{"compound": "cubic V6SiAs", "space_group": "Pm-3, #200", "system": "under uniaxial strain of -0.5% in the [001] direction", "method": "r2SCAN", "cell volume per atom [A^3/atom]": 12.9}
{"compound": "orthorhombic TaBiPb2O6", "space_group": "Amm2, #38", "method": "PBE", "electron effective mass [m_e]": 0.60}
{"compound": "monoclinic AlGa2InAs4", "space_group": "Cm, #8", "method": "LDA", "average distance from the As site to its 4 nearest neighbors [angstrom]": 2.481}
{"compound": "trigonal YGa2B3As6", "space_group": "P3m1, #156", "method": "rev-vdW-DF2", "ΔHf [eV per atom]": 0.08}
{"compound": "trigonal Sn2Ge3C7", "space_group": "P3m1, #156", "method": "SevenNet-0 (machine-learned potential)", "remark": "doubtful: it relaxed to a cell whose proportions differ from the given one's by over 8%", "B0 [GPa]": 80}
{"compound": "monoclinic W6C5", "space_group": "C2/m, #12", "system": "under uniaxial strain of +1% in the [100] direction", "method": "PBE", "density of electronic states g(E) within roughly 0.4 eV on either side of the Fermi level [states/eV per atom]": 0.353, "E_strain [meV/atom]": 1.705, "tension-positive uniaxial stress [GPa]": 4.721}
{"compound": "monoclinic ZnCd3S4", "space_group": "Cm, #8", "system": "under uniaxial strain of +1.2% in the [100] direction", "method": "MACE-MPA-0 (machine-learned potential)", "cell volume per atom [A^3/atom]": 24.7}
{"compound": "Tl3AsSe3", "space_group": "R3m", "system": "+2.25% shear strain between [1-100] and [11-20]", "method": "PBE0@PBE", "calculated minimum direct band gap [eV]": 1.607, "measured": "unstrained Tl3AsSe3 (R3m): band gap = 1.3 eV"}
{"compound": "orthorhombic Fe4O3F5", "space_group": "Amm2, #38", "system": "under uniaxial strain of -2.25% in the [010] direction", "method": "PBEsol", "calculated energy band gap [eV]": 0.00}
{"compound": "Mg2Br3Cl", "system": "2D slab", "method": "r2SCAN", "hole effective mass (harmonic mean over directions) [m_e]": 0.798, "average in-plane Young's modulus of the sheet [N/m]": 25.27}
{"compound": "trigonal Zn5MgO6", "space_group": "P-3m1, #164", "system": "uniaxial [11-20] strain of -3%, laterally clamped", "method": "PBEsol0", "calculated energy band gap [eV]": 3.56}
{"compound": "cubic ZrSnCa2O6", "space_group": "Fm-3m, #225", "method": "HSE06@PBE", "calculated energy band gap [eV]": 5.43}